hexagonal beryllium oxide (BeO) (P6_3/m, no. 176), neutral Be self-interstitial (Be_i), 36-atom supercell, Be-rich conditions; PET-OMat-S (machine-learned potential); defect formation enthalpy ΔH_f: 2.68 eV
(11-20) rhombohedral Zn3Mg2Se2Te3 surface (R3m, no. 160), 4.3 Å slab; hybrid DFT (HSE06); calculated smallest valence-to-conduction band gap at the same k-point: 3.025 eV
monoclinic scandium zirconium oxide (Sc6Zr2O) (C2/m, no. 12), (100) facet, 17.4 Å slab; DFT-PBEsol; work function Φ: 3.40 eV
monoclinic Ni6Pt2Co3FeV4 (C2, no. 5); MACE-MPA-0 (machine-learned potential); modulus of rigidity (Hill average): 96.33 GPa; Young's modulus (Voigt–Reuss–Hill average): 250.7 GPa; maximum zone-centre phonon frequency ω_max of the modelled cell: 281.7 cm-1; mixing energy relative to V2Fe2PtNi3 and V2Co2PtNi3 in the I4mm structure: -5.075 meV atom⁻¹; Hill-averaged Poisson ratio: 0.301; v_L (polycrystal): 5.795 km s⁻¹
trigonal sodium indium titanium fluoride (NaInTiF6) (P312, no. 149), neutral missing F atom (VF), 27-atom simulation cell; hybrid DFT (HSE06) (remark: doubtful); calculated widest band gap in the vicinity of the Fermi level: 2.359 eV
monoclinic calcium gallium oxide (CaGa4O7) (C2/c, no. 15), Hg atom occupying a Ga lattice site (HgGa) (site 2 of 2), 1/8 substitution; PBEsol+D3(BJ); total magnetic moment per cell: 0.999 μB; largest on-site spin moment: 0.369 μB
monoclinic Fe2Co3Pt2 intermetallic (C2/m, no. 12); PBEsol+DMFT; calculated energy band gap: 0.00 eV
monoclinic SnSiGeSe6 (C2, no. 5); DFT (r2SCAN); average volume per atom: 28.6 Å³ per atom
Cs2ZnSnTe4 (I-42m), Ge substituting for Sn, 1 in 4; DFT-PBEsol; ΔE_sub: 0.42 eV
Ga3AlN3As (Pm), neutral N vacancy (site 4 of 6), 32-atom cell; DFT-PBEsol; electronic density of states near the Fermi level (within about 0.4 eV): 0.089 states/eV per atom
orthorhombic zinc vanadium oxide (ZnVO3) (Cmcm, no. 63); r²SCAN+rVV10 (remark: doubtful: it includes the strain energy of another functional's geometry); E_form: -2.24 eV per atom
orthorhombic La2CuSn6 intermetallic (Amm2, no. 38), (010) facet, 6.7 Å slab; hybrid DFT (HSE06) (remark: doubtful: it includes the strain energy of another functional's geometry); surface energy γ: 0.83 J m⁻²
Nb2W2S3Se5 (Pm); HSE06+D3(BJ); electronic density of states near the Fermi level (within about 0.4 eV): 0.301 states/eV per atom
Ba3NiSb2O9 (P-3m1), Sn substituting for Sb, 1 in 4; DFT (r2SCAN) (remark: doubtful: the moment doesn't fit the electron count, so bands are partly filled on this k-mesh); total magnetic moment per cell: 3.171 μB; largest on-site spin moment: 1.736 μB
2H-AlCuO2 (P6_3/mmc, no. 194), Mn atom occupying a Cu lattice site (MnCu), 1/8 substitution; PBEsol+SOC; total magnetic moment per cell: 4 μB; largest on-site spin moment: 3.682 μB; highest atom-resolved orbital moment m_L in absolute value: 0.037 μB
orthorhombic magnesium zinc tin oxide (Mg2ZnSn5O8) (Pmm2, no. 25); hybrid DFT (HSE06); calculated widest band gap in the vicinity of the Fermi level: 1.683 eV; calculated energy gap between occupied and unoccupied states: 1.683 eV
trigonal lead tin selenide (Pb5SnSe6) (P-3m1, no. 164), neutral missing Se atom (VSe) (site 2 of 3), 36-atom simulation cell; HSE12s (remark: doubtful); calculated widest band gap in the vicinity of the Fermi level: 0.336 eV
Chevrel-phase Mo3Te4; DFT (r2SCAN); calculated widest band gap in the vicinity of the Fermi level: 0.852 eV [observed: band gap 0 eV (hR15, a metal, no gap)]
(110) orthorhombic ordered TiGe0.5Si1.5 surface (Pmm2, no. 25), 6.7 Å slab; DFT-PBEsol; calculated energy band gap: 0.00 eV
monoclinic ordered CdTe0.75Se0.25 (Cm, no. 8); DFT (r2SCAN); E_form: -0.60 eV per atom
CuBC4N4 (P-43m), Bi substituting for C, 1 in 16; DFT (r2SCAN) (remark: doubtful); total magnetic moment per cell: 1 μB
tetragonal La4YIn5 intermetallic (P4/mmm, no. 123), (110) facet, 10.8 Å slab; hybrid DFT (HSE06); electronic density of states near the Fermi level (within about 0.2 eV): 0.536 states/eV per atom
PdBiSe (P213); DFT (r2SCAN); E_form: -0.40 eV per atom
rhombohedral ordered Hg0.2Zn0.8Te (R3m, no. 160); DFT-PBEsol; average volume per atom: 29.2 Å³ per atom